Computed values

A top Al atom (originally bonded to 6 F) carrying 1 CH3CN on α-AlF₃(011̄2) at its sixfold-coordinated site (1.92 nm² slab cell) was studied in r2SCAN+rVV10 (remark: a state may be metastable), where its atomic charge of Al from Bader analysis equals 2.65 e, its Q_Bader(ligands, total) equals 0.05 e, its outward displacement Δz of the aluminum atom equals -0.12 Å, its smallest bond length linking the aluminum atom to the surface equals 1.77 Å and its Nb(Al–surface), remaining equals 5.